Simulation summary

With DFT (PBEsol), we obtain for InGaSe₃ (space group R32, rhombohedral) (remark: doubtful) a DOS near E_F (about ±0.2 eV) of 0.037 states/eV per atom. Calculations on a 2D form of PbTl₂GeTe₂ with DFT (PBEsol) (remark: doubtful) yield a DOS near E_F (about ±0.2 eV) of 0.048 states/eV per atom. Calculations on RbPbI₂Br (space group Pmmm, orthorhombic) (external pressure of 6 GPa) with PET-OMAD-S+D3(BJ) (machine-learned potential) yield an average volume per atom of 32.8 Å³/atom. With vdW-DF-cx, we obtain for Sr2CaZr2O7 (space group I4mm) (on the lattice of Sr2CaTi2O7) a calculated E_g of 3.25 eV.